| compound | case | functional | remark | result |
|---|---|---|---|---|
| non-crystalline In-Zn oxide of metal composition In:Zn = 2:1 | O atom (bonded to 2 In and 2 Zn at 1.89 to 2.48 Å), quenched, defect-free, sample ID 3 | HSE06 on r²SCAN geometries | such values missed their lab check; a learned potential made the glass | electric quadrupole coupling constant C_Q of the O-17 nucleus 1.76 MHz |
| non-crystalline In–Ga–Zn oxide with [In]:[Ga]:[Zn] = 1:4:1 | O atom (bonded to 3 Ga; 3.26 Å from the defect) at an O vacancy (charge 0; the missing O was bonded to 1 In, 1 Ga and 1 Zn; nearest metals Ga at 1.5 Å, In at 1.8 Å, Zn at 2.5 Å, Ga at 3.3 Å and Ga at 3.5 Å) | LAK on r²SCAN geometries | such values missed their lab check; a learned potential made the glass | electric quadrupole coupling constant C_Q of the O-17 nucleus 3.91 MHz |
| non-crystalline In–Ga–Zn oxide with [In]:[Ga]:[Zn] = 1:3:2 | O atom (bonded to 2 Ga and 1 Zn; 2.48 Å from the defect) at an O vacancy holding one H (charge -1; as H on metal; the missing O was bonded to 2 Ga and 1 Zn; nearest metals Ga at 1.5 Å, Ga at 1.7 Å, Zn at 2.3 Å, Ga at 3.2 Å and Ga at 3.3 Å) | r²SCAN | such values missed their lab check; a learned potential made the glass; metals trap two of the electrons, and in HSE06 such forms are almost never as stable as charge +1 | electric quadrupole coupling constant C_Q of the O-17 nucleus 5.04 MHz; quadrupolar asymmetry 0.35 |
| non-crystalline In-Ga oxide of metal composition In:Ga = 2:1 | O atom (bonded to 3 In and 1 Ga; to 2 In and 1 Ga without the defect; 2.53 Å from the defect) at interstitial H (charge -1; as H on metal; nearest metals Ga at 1.7 Å, In at 1.9 Å, In at 2.9 Å, In at 3.2 Å and Ga at 3.6 Å) | LAK on r²SCAN geometries | such values missed their lab check; a learned potential made the glass; usually not the lowest form at this charge | electric quadrupole coupling constant C_Q of the O-17 nucleus 3.16 MHz |
| non-crystalline In–Ga–Zn oxide with [In]:[Ga]:[Zn] = 2:1:1 | O atom (bonded to 3 In and 1 Ga; 2.54 Å from the defect) at an O vacancy with one H 2.6 Å away (charge -1; as H on metal; the missing O was bonded to 3 In; the metals nearest to the vacant site are In at 1.7 Å, In at 1.8 Å, In at 2.3 Å, In at 3.1 Å and Ga at 3.4 Å) | HSE06 on r²SCAN geometries | such values missed their lab check; a learned potential made the glass; it may ionize in a larger cell; metals trap two of the electrons, and in HSE06 such forms are almost never as stable as charge +1 | electric quadrupole coupling constant C_Q of the O-17 nucleus 2.13 MHz |
| amorphous In-Zn oxide (In:Zn = 1:5) | O atom (bonded to 3 In and 1 Zn at 1.98 to 2.30 Å), defect-free, quenched sample 4 | HSE06 on r²SCAN geometries | such values missed their lab check; a learned potential made the glass | electric quadrupole coupling constant C_Q of the O-17 nucleus 3.51 MHz |
| non-crystalline In-Ga oxide of metal composition In:Ga = 1:5 | O atom (bonded to 3 Ga; 3.08 Å from the defect) at an O vacancy holding two H (charge 0; as two H on metals; the missing O was bonded to 3 Ga; nearest metals Ga at 1.9 Å, Ga at 1.9 Å, Ga at 2.1 Å, Ga at 3.1 Å and Ga at 3.6 Å) | r²SCAN | such values missed their lab check; a learned potential made the glass | electric quadrupole coupling constant C_Q of the O-17 nucleus 2.99 MHz; quadrupolar asymmetry 0.34 |
| non-crystalline Ga-Zn oxide of metal composition Ga:Zn = 1:2 | O atom (bonded to 2 Ga and 1 Zn; 2.43 Å from the defect) at an O vacancy holding two H (charge +2; as one H on metal and a hydroxyl; the missing O was bonded to 1 Ga and 3 Zn; nearest metals Ga at 1.7 Å, Zn at 2.1 Å, Zn at 2.3 Å, Zn at 2.9 Å and Ga at 3.4 Å) | r²SCAN | such values missed their lab check; a learned potential made the glass | electric quadrupole coupling constant C_Q of the O-17 nucleus 5.57 MHz; quadrupolar asymmetry 0.30 |
| non-crystalline In–Ga–Zn oxide with [In]:[Ga]:[Zn] = 5:1:6 | O atom (bonded to 2 In and 2 Zn; 2.52 Å from the defect) at an O vacancy holding one H (charge -1; as H on metal; the missing O was bonded to 2 In and 2 Zn; nearest metals Zn at 1.8 Å, In at 1.9 Å, In at 1.9 Å, Zn at 2.5 Å and Zn at 3.1 Å) | HSE06 on r²SCAN geometries | such values missed their lab check; a learned potential made the glass; the structure isn't a minimum in HSE06; metals trap two of the electrons, and in HSE06 such forms are almost never as stable as charge +1 | electric quadrupole coupling constant C_Q of the O-17 nucleus 1.66 MHz |
| non-crystalline In-Zn oxide of metal composition In:Zn = 1:2 | O atom (bonded to 2 In and 2 Zn; 3.50 Å from the defect) at an O vacancy (charge +2; the missing O was bonded to 1 In and 3 Zn; nearest metals Zn at 1.9 Å, Zn at 2.3 Å, In at 2.3 Å, Zn at 2.6 Å and Zn at 2.9 Å) | LAK on r²SCAN geometries | such values missed their lab check; a learned potential made the glass | electric quadrupole coupling constant C_Q of the O-17 nucleus -1.57 MHz |
| Ga2O3 with an amorphous structure | O atom (bonded to 3 Ga at 1.83 to 1.89 Å) (the highest in coupling of 3 such), quenched, defect-free, sample ID 6 | r²SCAN | such values missed their lab check; a learned potential made the glass | electric quadrupole coupling constant C_Q of the O-17 nucleus 6.76 MHz; quadrupolar asymmetry 0.20 |
| non-crystalline Ga-Zn oxide of metal composition Ga:Zn = 2:1 | O atom (bonded to 2 Ga and 1 Zn; 3.89 Å from the defect) at an O vacancy with one H 3.4 Å away (charge +1; as H on metal; the missing O was bonded to 2 Ga and 1 Zn; the metals nearest to the vacant site are Ga at 1.7 Å, Ga at 2.0 Å, Zn at 2.1 Å, Ga at 3.3 Å and Zn at 3.4 Å) | r²SCAN | such values missed their lab check; a learned potential made the glass | electric quadrupole coupling constant C_Q of the O-17 nucleus 5.50 MHz; quadrupolar asymmetry 0.40 |